formula	system	functional	average bond distance between Ba and the phosphoryl O of the ligand [Å]	mean Ba–O(water) bond distance [Å]	number of solute–outer water hydrogen bonds with the solute as donor	number of H-bonds accepted by the solute from the outer waters
aqueous species Ba(C$_{2}$H$_{4}$O$_{7}$P$_{2}$)(H$_{2}$O)$_{4}$²⁻	capped trigonal prismatic, singlet, ligand bound by 3 phosphoryl O, protonated at alcohol O; ligand, in any protonation state: 1-hydroxyethane-1,1-diphosphonate	B3LYP-D4/C-PCM with 12 explicit outer waters	2.751	2.834	3	10